Computed values

| crystal | space group | case | method | calculated Eg^dir [eV] | experimental value |
|---|---|---|---|---|---|
| Mg3SSeTe | Imm2 | (100) surface, 6.4 Å film | HSE | 2.981 | - |
| hexagonal zirconium disulfide | #186 | two-dimensional (2D) nanosheet, 2 monolayers | HSE06@PBE | 2.820 | - |
| B1 cesium chloride | - | (001) facet, t_film = 6.9 Å | WC | 4.953 | bulk CsCl (Pm-3m): band gap 8.0 eV |
| tetragonal Rb₄HCl₃ | #123 | - | HSE06@PBE | 4.562 | - |
| 2H-SnS2 | P-3m1 | - | HSE | 2.672 | smallest direct gap 2.88 eV (CdI2 type (C6), direct transition, optical absorption) |
| tetragonal Ba₂Te₃ | #109 | (110) facet, t_film = 9.4 Å | HSE | 1.588 | - |
| tetragonal potassium tetrafluoroaluminate | #119 | (100) facet, t_film = 7.3 Å | HSE06@PBE | 8.578 | - |
| galena (lead sulfide) | - | (001) facet, t_film = 5.9 Å | HSE06@PBE | 2.105 | bulk PbS (rocksalt, Fm-3m): smallest direct gap 0.41 eV (300 K) |